Compound  Case  Theory  Remark  Transition-state energy referenced to the reactants at infinite separation [eV]  Energy barrier with respect to the adsorbed state [eV]
Cu2O(100) surface bearing 5.6 bridging OH groups per nm², representing the native oxide of copper  reaction [C4H9S]* + Ru(EtCp)2 → EtCp* + [C4H9S]Ru(EtCp) (Ru(EtCp)2 = bis(ethylcyclopentadienyl)ruthenium) at a full inhibitor layer of butanethiol (bound by BuSH + OH* → C4H9S* + H2O; 5.6 per nm²), less one molecule per cell,, supercell area of 1.43 nm²  rev-vdW-DF2//r²SCAN+rVV10  not checked against measurements; a structure isn't fully relaxed; a surface atom is drawn up, over an unknown barrier; from a constrained structure, not a true saddle  4.55  5.16